DFT results

Formula	Space group	System	Method	Work function [eV]
CaLa$_2$Ga$_6$	P6/mmm, hexagonal	(11$\bar{2}$1) surface plane	r2SCAN	3.7
Ni$_7$Pt$_4$Te	P4/mmm, tetragonal	(001) surface plane	r2SCAN	4.4